First-principles data

Crystal  Case  Theory  Remark  ⁷¹Ga C_Q [MHz]
a-InGaZnO4 (cooling rate 3 K/ps)  Ga atom (bonded to 4 O; to 5 O without the defect; 3.13 Å from the defect) at an O vacancy (charge +2; the missing O was bonded to 1 In, 1 Ga and 2 Zn; nearest metals Zn at 1.8 Å, Zn at 1.8 Å, Ga at 2.7 Å, In at 3.0 Å and Zn at 3.0 Å)  LAK on r2SCAN geometries  such values missed their lab check; a learned potential made the glass; includes a lasting rearrangement of the glass  20.3